compound, symmetry, case, theory, result
titanium carbide (TiC), Immm, on the lattice of TiB, PBEsol, average nearest-neighbor distance 2.144 Å; ⟨d⟩ from the C site to its 2 NNs 2.144 Å
Fe1 Mn3 Si4, R3, +1.5% shear strain between [0001] and [11-20], LDA, average nearest-neighbor distance 2.244 Å; shortest Mn–neighbor distance in the first coordination shell 2.244 Å; d_max from Mn to its first coordination shell 2.743 Å
LaYAl2O6, R32, "+2% uniaxial strain along [0001], other dimensions held", r2SCAN, average nearest-neighbor distance 1.998 Å; shortest Al–neighbor distance in the first coordination shell 1.900 Å; d_max from Al to its first coordination shell 1.923 Å
gold dioxide (AuO2), Cmcm, "+1.6% uniaxial strain along [100], other dimensions held", PBE+D3(BJ), average nearest-neighbor distance 1.994 Å; shortest O–neighbor distance in the first coordination shell 1.993 Å; d_max from O to its first coordination shell 1.996 Å